Simulation summary

Rh7Co2 in P-31m, (0001) surface, 12.8 Å film / PBEsol+DMFT (remark: not the ground state) / calculated bandgap 0.0 eV
Hg2ZnSe3 in P3m1, Cl substituting for Se (next to 4 Hg), 1 in 12 / hybrid DFT (HSE06) (remark: doubtful: it includes the strain energy of another functional's geometry) / substitution energy E_sub 0.3 eV
Li5CuO4 in C2/m, monoclinic / DFT-PBEsol / CBM effective mass 1.13 m_e
CrAsTe in Pca21, (100) surface, 9.4 Å film / hybrid DFT (HSE06) / calculated bandgap 0.5 eV
Hf2Ni9As in P4/mmm, tetragonal, Bi_{As} defect, 1 of 4 replaced / DFT (r2SCAN) / mean density of states in a window of roughly ±0.4 eV centred on E_F 0.427 states/eV per atom
Ca4Po3Te in Pm-3m, cubic / WC / CBM effective mass 0.35 m_e
ScGeO, (100) film, around 7 Å in thickness, indices relative to the ordered structure's axes / hybrid DFT (HSE06) / calculated bandgap 0.0 eV
LaSnO in P4/nmm, tetragonal / SevenNet-0 (machine-learned potential) / bulk modulus 54 GPa
Cu3Au-type MnPt3, Li_{Mn} defect, 1 of 8 replaced / TM (remark: doubtful: it includes the strain energy of another functional's geometry) / substitution energy E_sub 0.2 eV
AuAg in Pmma, (110) surface, 12.2 Å film / DFT (r2SCAN) / E_surf 1.1 J/m^2
KCdAs in P4/nmm, (100) surface, 4.5 Å film / hybrid DFT (HSE06) / ionisation energy 2.6 eV
TiWCo4 in P-6m2, hexagonal, Vac_{Co}⁰ defect (site 3 of 3), simulation box of 36 atoms / DFT-PBEsol / mean outward relaxation of the nearest neighbours around the defect -0.121 Å / maximum host-atom displacement Δr_max 0.192 Å